PBEsol+D3(BJ) predicts that CdMg3Ge8 in R-3m, No. 166 has an electronic density of states near the Fermi level (within about 0.4 eV) of 0.259 states/eV per atom. r2SCAN+rVV10 predicts that Tl2CaGeSe4 in I-42m, No. 121 has a harmonic average of the effective mass of holes over crystal directions of 0.456 m0. DFT-HSE06 gives Sc3CuIn2 in P4/mmm an atomic volume of 20.7 A^3/atom. PET-MAD-S 1.6 (machine-learned potential) gives Ga2PdPtTi2 in P-6m2, No. 187 a C44 of 37.59 GPa, a ν (Hill average) of 0.340, a polycrystalline longitudinal elastic wave velocity vl of 4.735 km/s, a polycrystalline shear wave velocity of 2.331 km/s and a θD from the mean sound velocity of 315.0 K.